Simulation summary

| Crystal | Symmetry | System | Theory | Remark | Result |
|---|---|---|---|---|---|
| NaCl-type InP | - | iron on the indium site (FeIn), with 12.5% iron | HSE | - | density of electronic states g(E) within roughly 0.4 eV on either side of the Fermi level 0.415 states/eV per atom; spin polarization near EF 6.24 %; net μ_spin per cell 3.781 μ_B; highest spin moment of any atom 3.679 μ_B |
| orthorhombic RbO2Cl | Cmcm | - | r²SCAN | - | volume per atom 19.9 Å³ per atom |
| tetragonal Ni5Ir4 | I4/mmm | - | PET-OMat-S (machine-learned potential) | - | min. optical phonon freq. at Γ (imag. as negative) 117.2 cm-1 |
| vacancy-ordered double perovskite PdRb2Br6(110) surface | - | film thickness 14.6 Å | LDA | - | ionization potential (IP) 6.58 eV |
| rhombohedral In5N3P2 | R3m | neutral vacant nitrogen site (VN) (site 1 of 3), calculated in a cell of 30 atoms | r²SCAN | - | mean outward relaxation of the nearest neighbours around the defect 0.034 Å; largest host-atom relaxation distance 0.184 Å |
| tetragonal PtZr2Mg | P4mm | - | HSE | - | density of electronic states g(E) within roughly 0.4 eV on either side of the Fermi level 0.420 states/eV per atom |
| Y5Ru4Ga | P4/mmm | - | GGA-PBEsol | doubtful | density of electronic states g(E) within roughly 0.2 eV on either side of the Fermi level 0.703 states/eV per atom |
| ZnGaAsS | R3m | Ge substituting for Ga, 1 in 13 | HSE | doubtful: it includes the strain energy of another functional's geometry | substitutional energy 2.19 eV |
| MoCo8 | I4/mmm | - | PET-OMat-S (machine-learned potential) | - | Hill shear modulus 95.94 GPa; VRH-averaged elastic modulus E 243.7 GPa; C11 338.1 GPa; C12 46.79 GPa; C13 141.8 GPa; C33 252.2 GPa |
| monoclinic Ni7Sc3P4 | C2/m | copper on the nickel site (CuNi) (site 2 of 4), substitution level 1/14 | r²SCAN | - | density of electronic states g(E) within roughly 0.4 eV on either side of the Fermi level 0.546 states/eV per atom |
| In2Se | Cmcm | (001) surface, 15.0 Å film | r²SCAN | - | average distance from each atom to its closest neighbor 2.876 Å; geometric slab thickness excluding atomic radii 12.69 Å; separation of the closest pair of atoms 2.820 Å |
| monoclinic Ru2O5(100) surface | C2/m | film thickness 7.7 Å | HSE | - | calculated band gap 0.00 eV |